Calculated properties

With r²SCAN, we obtain for Zr3Ga in I-4 a signed spin polarisation of the current (majority +, minority −) of 27 %, a ħω_p (minimum over directions) of 1.43 eV, a largest principal value of the plasma frequency tensor of 1.60 eV, an electron mean free path–resistivity product λρ_0 of 33.4 10⁻¹⁶ Ω m², a (ρλ)_min (best transport axis) of 29.4 10⁻¹⁶ Ω m² and a worst-axis ρλ product of 35.8 10⁻¹⁶ Ω m². Calculations on Li2BC in R3m with r2SCAN+rVV10 yield a V/N of 9.9 Å^3/atom. With r²SCAN, we obtain for PdPt2 in P6_3/mmc a computed band gap of 0.00 eV. With r2SCAN+rVV10, we obtain for AsSeI in P21/c (remark: without LO-TO splitting) a highest-frequency Γ mode without LO–TO splitting of 266 1/cm.